DFT results

When a surface Ir atom (bonded to 9 Ir, and to Al of the adsorbate; level with the adsorbate-free surface's top heavy atom) beside intact adsorbed AlCl3 on clean Ir(111) surface (coverage 0.98 per nm²) is calculated with PBEsol ΔSCF on r²SCAN+rVV10 geometries (remark: its lab check passed, but had no case like this), the BE(Ir 4f7/2) relative to the Fermi edge with single-line experimental calibration is 60.33 eV and the Ir 4f7/2 binding energy shift relative to the substrate peak is -0.48 eV.